Calculated properties

formula; space group; case; method; magnetic moment per atom [Bohr magnetons per atom]
TiCrC; #156; on the lattice of TiWC; DFT-PBE; 0.27